Calculated properties

Compound, Space group, Case, Method, Atomic volume [Å³/atom]
Sc5PdGe4, P4/mmm, -, HSE12+SOC, 18.6
PbHg3Se3Te, "Pmm2, #25", -, DFT (r2SCAN), 33.5
Ru2As3P, "Pm, #6", "biaxial ε_∥ = +2.4%, (001) plane", hybrid DFT (HSE06), 16.5
Co2Ag3Al2, C2/m, -1.6% biaxial strain in the (001) plane, DFT (r2SCAN), 14.2